DFT results

A neutral Pb-on-Ca antisite in Ca2PbI6 (P-31m) (27-atom cell) was studied in HSE06+D3(BJ), where its calculated widest DOS gap near the Fermi level E<sub>F</sub> equals 3.769 eV and its calculated E<sub>gap</sub> (HOMO-LUMO) equals 3.769 eV. A 2D slab of DySBr (Pmmn, orthorhombic) (layer number N = 1) was studied in rVV10, where its cleavage energy E<sub>cl</sub> equals 0.3 J m⁻². Within rVV10, a 2D slab of PdTeO<sub>3</sub> (P2<sub>1</sub>/m, monoclinic) (layer number N = 1) is found to have a formation energy of -0.7 eV per atom. Within r2SCAN+SOC, the point defect Va<sub>Y</sub><sup>0</sup> (8-fold site) in Y<sub>5</sub>Ru<sub>4</sub>Ga (P4/mmm, tetragonal) (40-atom cell, chemical potentials of the pure elements) (remark: doubtful: it includes the strain energy of another functional's geometry) is found to have an E<sub>f</sub> of 5.5 eV. Within rev-vdW-DF2, HfZrTiPtS8 (P2/m) is found to have an onset energy of strong light absorption (abs. coeff. 10/μm) of 1.067 eV, an optical reflectance for 589 nm light of 45.25 %, a 589 nm refractive index of 4.159, an absorption index k at 589 nm of 1.941, a 193 nm refractive index of 1.968 and an absorption index k at 193 nm of 1.716. Within DD-PBE0, the point defect Ga<sub>P</sub><sup>0</sup> (site 4 of 7) in Ga<sub>5</sub>Al<sub>2</sub>P<sub>7</sub> (Cm, monoclinic) (calculated in a cell of 42 atoms) (remark: doubtful: the moment doesn't fit the electron count, so bands are partly filled on this k-mesh) is found to have a calculated widest DOS gap near the Fermi level E<sub>F</sub> of 0.899 eV, a calculated E<sub>gap</sub> (HOMO-LUMO) of 0.000 eV, a net spin magnetic moment per cell of 1.5 μ_B and a maximum site-projected spin moment of 0.209 μ_B. A (100)-oriented film of Zr<sub>2</sub>Sn (~8 Å thick, outermost Sn replaced by Ge) was studied in WC, where its density of electronic states g(E) within roughly 0.2 eV on either side of the Fermi level equals 1.166 states/eV per atom. Within r2SCAN+rVV10+SOC, the point defect Nb<sub>Mo</sub> in IrMoO<sub>5</sub> (Amm2, orthorhombic) (1 out of 4) (remark: doubtful: the average over energy may be far from the value at the Fermi level itself, and can even change the other way) is found to have a density of electronic states g(E) within roughly 0.4 eV on either side of the Fermi level of 0.262 states/eV per atom.